Computed values

DFT-PBEsol gives Hf2ZnIn [P4/mmm] a wavenumber of the lowest-lying optical phonon at the Brillouin zone centre (negative if imaginary) of 80.25 cm^-1, a phonon resistivity ρ_ph perpendicular to c at T = 300 K of 21.34 micro-ohm cm, a c-axis resistivity due to electron-phonon scattering at 300 K of 85.05 micro-ohm cm, an electron-phonon coupling strength λ of 0.451 and an electron mean free path (EMFP) at 300 K of 4.849 nm. PET-MAD-S 1.6 (machine-learned potential) predicts that orthorhombic BaMgAg2Zn [Imm2, No. 44] has a wavenumber of the lowest-lying optical phonon at the Brillouin zone centre (negative if imaginary) of 68.14 cm^-1.